Computed values

With r2SCAN, we obtain for Cu2SrAs2 in I4/mmm a mass density of 6.38 g/cm3, an E_coh per atom of 3.66 eV/atom and a total density of states (TDOS) at EF of 0.349 per eV per atom.
Calculations on CdGaSbTe in R3m with r2SCAN yield a mass density of 5.62 g/cm3 and an energy relative to competing phases of 43 meV atom⁻¹.
Calculations on Nb2AlGdO6 in Ima2 with r2SCAN yield a mass density of 6.57 g/cm3, an energy relative to competing phases of 65 meV atom⁻¹ and an E_coh per atom of 6.81 eV/atom.
Calculations on Pd4CaTe2 in P4_2/mnm with PBEsol yield a mass density of 8.91 g/cm3, an energy relative to competing phases of 3 meV atom⁻¹ and a total density of states (TDOS) at EF of 0.38 per eV per atom.
With r2SCAN+D4, we obtain for bismuthinite (Bi2S3) in Pnma a mass density of 6.75 g/cm3 and an energy relative to competing phases of -83 meV atom⁻¹. When it is measured, the density is 6.82 g/cm³.
Calculations on SrCa3Al3Si5 in P-6m2 with r2SCAN yield a mass density of 2.65 g/cm3, an energy relative to competing phases of 51 meV atom⁻¹, an E_coh per atom of 3.93 eV/atom and a total density of states (TDOS) at EF of 0.34 per eV per atom.
With r2SCAN, we obtain for Rh2Sb in Fm-3m a mass density of 10.09 g/cm3, an energy relative to competing phases of 0 meV atom⁻¹ and a total density of states (TDOS) at EF of 0.40 per eV per atom.
With r2SCAN, we obtain for Ni3CuAl5 in R3m a mass density of 5.31 g/cm3, an energy relative to competing phases of 32 meV atom⁻¹, an E_coh per atom of 4.52 eV/atom and a total density of states (TDOS) at EF of 0.34 per eV per atom.
Calculations on Zn(OH)2·H2O in P1 with PBEsol yield a mass density of 2.62 g/cm3 and an energy relative to competing phases of 47 meV atom⁻¹.
Calculations on Pb2Ag3Si3P6 in I-43m with r2SCAN+rVV10 yield a mass density of 5.86 g/cm3, an energy relative to competing phases of -21 meV atom⁻¹ and an E_coh per atom of 3.81 eV/atom.
With PBEsol, we obtain for AuPt2Ba in R-3m a mass density of 12.13 g/cm3, an energy relative to competing phases of 104 meV atom⁻¹ and a total density of states (TDOS) at EF of 0.53 per eV per atom.
With r2SCAN, we obtain for low-temperature monoclinic BiBaO3 in P2_1/c a mass density of 7.90 g/cm3, an energy relative to competing phases of -21 meV atom⁻¹ and an E_coh per atom of 4.56 eV/atom. When BiBaO3 (orthorhombic) is measured, the density is 7.88 g/cm³.
Calculations on AlMnSi in I4mm with r2SCAN yield a mass density of 5.13 g/cm3, an energy relative to competing phases of 30 meV atom⁻¹ and an E_coh per atom of 4.12 eV/atom.
With r2SCAN, we obtain for PtNiMg2Ca8 in P422 a mass density of 2.80 g/cm3, an energy relative to competing phases of 102 meV atom⁻¹, an E_coh per atom of 2.70 eV/atom and a total density of states (TDOS) at EF of 0.77 per eV per atom.
With r2SCAN, we obtain for Th3CrLu2O12 in Cmmm a mass density of 8.67 g/cm3, an energy relative to competing phases of 10 meV atom⁻¹ and an E_coh per atom of 7.13 eV/atom.
Calculations on ZnPtV6 in Pm-3 with r2SCAN yield a mass density of 8.63 g/cm3, an energy relative to competing phases of 31 meV atom⁻¹, an E_coh per atom of 4.67 eV/atom and a total density of states (TDOS) at EF of 0.95 per eV per atom.
Calculations on InGe2Te in P-3m1 with r2SCAN+rVV10 yield a mass density of 5.59 g/cm3, an energy relative to competing phases of 35 meV atom⁻¹ and an E_coh per atom of 3.50 eV/atom.
Calculations on In4MgAg2Te4Se4 in P-42m with r2SCAN+D4 yield a mass density of 5.44 g/cm3 and an energy relative to competing phases of 33 meV atom⁻¹.
With PBEsol, we obtain for GaRbSi7Te12 in P1 a mass density of 3.37 g/cm3 and an energy relative to competing phases of 39 meV atom⁻¹.
Calculations on Sn8Pd9Mg8 in F-43m with r2SCAN yield a mass density of 6.93 g/cm3, an energy relative to competing phases of -5 meV atom⁻¹, an E_coh per atom of 3.63 eV/atom and a total density of states (TDOS) at EF of 0.45 per eV per atom.
With r2SCAN+rVV10, we obtain for Cs3In10Sb7 in Cc a mass density of 5.67 g/cm3, an energy relative to competing phases of -4 meV atom⁻¹ and an E_coh per atom of 2.78 eV/atom.
With r2SCAN+rVV10, we obtain for PbSi2Se2 in P-3m1 a mass density of 5.44 g/cm3, an energy relative to competing phases of 170 meV atom⁻¹ and an E_coh per atom of 3.89 eV/atom.
With r2SCAN+U, we obtain for Sc4MnNi3O12 in P-1 a mass density of 5.14 g/cm3 and an energy relative to competing phases of 36 meV atom⁻¹.
Calculations on Fe2O3 in Cmc21 with r2SCAN+U yield a mass density of 3.33 g/cm3 and an energy relative to competing phases of 145 meV atom⁻¹. In experiments on Fe2O3 (hematite, R-3c), the density is 5200 kg/m³, or 5.2 g/cm³ (293 K).